Within ωB97M-V/SMD//B3LYP-D4, the third transition state in the aqueous cleavage of the Si-Ge bond of SiH(OH)2-GeH3 (a cluster model of SiGe) by OH⁻ with N(CH3)4⁺ (3 further explicit waters, etchant at 1 mol/L, its parts already together, associative path; at this point: H transfer) is found to have a q_IAO(central Si) of 1.65 e and an IAO charge on the leaving Ge of -0.10 e.

the gas-phase dissociative ionization e⁻ + InMe(NEt2) → In(NEt2)⁺ + CH3 + 2 e⁻ was studied in CCSD(T)//ωB97X-D3(BJ) (remark: not checked against measurements), where its 0 K thermochemical limit for the reaction equals 7.58 eV.

an isolated Co adatom on Cu(100) with 25% Ru in the top layer was studied in transition-state theory on r²SCAN+rVV10 with PBEsol's prefactor (remark: not checked against measurements; the slab's magnetism may be an artefact; the added element's arrangement is assumed; the prefactor is assumed, and may be tenfold off), where its rate per path of the adatom exchange mechanism with a surface-layer atom at 25 °C equals 0.047 s⁻¹, its rate per path of the adatom exchange mechanism with a surface-layer atom at 100 °C equals 31 s⁻¹, its rate per path of the adatom exchange mechanism with a surface-layer atom at 250 °C equals 49000 s⁻¹ and its rate per path of the adatom exchange mechanism with a surface-layer atom at 400 °C equals 3e+06 s⁻¹.

The band of the symmetric Mo-O stretch of O bonded to two Al and Mo (mixed with the skeletal bend at Al bonded to six O; bend of OH bonded to two Al; one mode per cell) at the reacting site before the step O-H* + (O)2MoF4* → (O)3MoF3* + HF (earlier: MoF6 binds at O-H and loses F as HF, then the grafted group loses F as HF to another O-H) on hydroxylated α-Al2O3(0001) slab bearing 15.3 bridging OH per square nanometer of surface (1.4 nm² per periodic cell) was studied in DFT (PBEsol) (remark: not checked against measurements; rough, from few k-points), where its in-plane IR intensity per cell (x + y) equals 360 km/mol.

InMe3 adsorbed on hydroxylated monoclinic ZrO2(-111), with 2.3 terminal OH, 2.3 bridging OH and 2.3 H2O per nm² (molecular adsorption, coverage 0.75 nm⁻²) was studied in RPBE-D3//r²SCAN+rVV10 (remark: not checked against measurements; a bond of the surface opens), where its binding energy to the surface (negative if bound) equals -0.83 eV.

the reaction of adsorbed SiH4 with adsorbed F to give adsorbed SiH3 and adsorbed HF on Ir(211) pre-covered with 12.8 F atoms per nm² (slab cell with a surface area of 1.09 nm²) was studied in rev-vdW-DF2 (remark: this method missed its lab check on clean surfaces' barriers; the layer rearranges into a higher form than its reference, and a lower one may exist; a pose with a barely broken bond is lower; an adsorbed state may be short-lived; it may split as it lands), where its ΔE‡ from the separately adsorbed reactants equals 0.61 eV.

Within r²SCAN on r²SCAN+rVV10 geometries, a Zr atom (in C6H16N2Zr; bonded to 2 N, and to 2 O of the surface) of the adsorbed product of the step O-H* + O-Zr(NEtMe)3* → (O)2Zr(NEtMe)2* + HNEtMe (earlier: Zr(NEtMe)4 binds at O-H and loses NEtMe as HNEtMe) on SiO2 (amorphous, 4.1 surface OH per nm²) (surface coverage 0.69 nm⁻²) (remark: one small patch, and a learned potential made the glass; the surface is metastable, as it has a lower form; the product may have lower forms) is found to have a Q_Bader of Zr (ground state) of 2.44 e, a final-state Bader charge of Zr, including the core-hole charge of 2.40 e and a gain in QTAIM electron population of the adsorbate due to the core hole (exaggerates the charge transfer) of 0.30.

Within DFT (PBEsol), perovskite KTaO3 with 6 Nb for Ta in 8 formula units (one quasi-random cell, stress-free, space group Cm, pseudocubic axes a ≤ b ≤ c, single domain at 0 K and fixed strain) (remark: the same calculation in r2SCAN+rVV10 missed its lab check; seems to include a switch that may be irreversible; the cell is polar, so this may be a frozen ferroelectric's response; one mode may be slightly unstable; the soft mode is very sensitive to the pseudopotentials) is found to have a large-signal εr (E ∥ b, ±1 MV/cm) of 261, a change in b-axis polarization from 0 to 1 MV/cm, for the stiffer sign of the field of 4.91 μC/cm2, an energy storage density at 1 MV/cm along b, in the stiffer direction of 2.26 J/cm³, a ΔPb from 0 to 1 MV/cm (E ∥ b, softer sense) of 41.09 μC/cm2 and a b-axis energy storage density (ESD) at 1 MV/cm in the softer sense of 2.47 J/cm³.

Within r²SCAN + T-matrix and Boltzmann transport, a molybdenum substitutional in C (Fd-3m) (RTA at 300 K, 1×10²⁰ cm⁻³ defects in the +2 charge state, Mo displaced from the lattice site on relaxation, without phonon–carrier scattering) (remark: this method missed its lab check on dopants that give free carriers) is found to have a phonon frequency at 50% cumulative lattice thermal conductivity of 5.0 THz and a phonon mean-free-path threshold below which 50% of heat conduction occurs of 560 nm.

Within optB88-vdW//rev-vdW-DF2, Mo(CH2CHCH2)4(ads) → Mo(CH2CHCH2)3(CH2CHCH)(ads) + H(ads) on Mo(110) at a CH2CHCH2 precoverage of 2.9 nm⁻² (slab cell with a surface area of 1.75 nm²) (remark: the same calculation in rev-vdW-DF2 missed its lab check on clean surfaces' barriers; the layer rearranges into a higher form than its reference, and a lower one may exist; the search may have missed a lower arrangement of the layer; a lower path may have been missed; any barrier to entering the layer is left out) is found to have an ETS − E(gas-phase reactant) of -0.40 eV.

The reaction PbI* + F* → Pb vacancy + PbFI(g) at a top Pb atom (originally bonded to 7 F) on β-PbF2(111) (1.35 nm² cell) was studied in RPBE//r²SCAN+rVV10 (remark: not checked against measurements; may include a rearrangement of the surface; the vacancy's form may be peculiar to r2SCAN+rVV10), where its E_des(etch product) equals 1.80 eV.

Within PBEsol on r²SCAN geometries, an extra Rh atom in borophosphosilicate glass with three B and two P to 14 Si (charge 0, mean over cells) (remark: not checked against measurements; the glass is a bond-switching model) is found to have an activation barrier for moving 10 Å from the ground-state site of 1.48 eV.

tin interstitial in amorphous Ni50Zr50 (initially placed in the largest voids and relaxed, averaged over sites) was studied in DFT (r2SCAN) (remark: a learned potential made the glass), where its net atomic charge of Sn from Bader analysis, saddle point of the easiest hop equals -0.78 e, its VB(Sn) at the TS of the lowest-Ea hop equals 23.9 Å³, its local magnetic moment of Sn at the transition state of the lowest-barrier jump equals 0 Bohr magnetons and its first-neighbor distance of Sn at the saddle of the hop with the lowest activation energy equals 2.53 Å.

Within r²SCAN+rVV10, an isolated tantalum adatom on the (110) surface of tungsten subjected to 1.5% tensile biaxial strain is found to have a nearest-neighbour distance to W at the saddle point for the most facile hop of 2.46 Å, an adatom z coordinate at the saddle point of the easiest hop, with the clean surface's topmost atom at z = 0 of 1.95 Å, a QTAIM (Bader) charge at the saddle point of the lowest-barrier hop of 0.32 e and a magnitude of the adatom's Hirshfeld spin moment at the transition state of the lowest-barrier hop of 0.00 Bohr magnetons.

Within DD-r²SCAN, a defect pair of a substitutional lithium impurity at the gallium site and a substitutional zinc impurity at the gallium site in α-GaN (spin state with total moment 1 μB for defect charge 0 and 2 μB for defect charge -1, metastable form of the defect at charge -1) (remark: from an extrapolated curve; such values missed their lab check) is found to have an E_rel (q = -1, from the q = 0 geometry) of 1.07 eV and a S (q = -1, from the q = 0 geometry) of 34.

Within r²SCAN+rVV10, the etch step (*Ge)Ge(OH)3 + H2O(g) + NH3(g) → *GeH + Ge(OH)4(g) + NH3(g) (H2O breaking the last Ge-Ge back bond, with NH3 as the proton's relay; once the site has reacted with 2 H2O) on Ge(111), with one H on each top Ge atom (1.25 nm² cell) (remark: may include the relief of strain in an etched pit) is found to have a change in outward dipole moment per cell after the reaction step and removal of any gaseous product, relative to the surface before the step of 0.00 e Å.